First-principles data

## YZnAsO (space group P4/nmm, No. 129)
DFT (r2SCAN) results
net spin moment: 0.00 μ_B/atom

## intermetallic Ba3SrPt2 (space group P-3m1, No. 164)
DFT (r2SCAN) results
E_form: -0.71 eV atom⁻¹

## Ca2Nb2O7 (space group Cc)
DFT (r2SCAN) results
remark: without LO-TO splitting
highest Γ-point phonon frequency: 912 cm-1

## Li2InAs (space group Fm-3m)
hybrid DFT (HSE06) results
calculated electronic band gap: 0.00 eV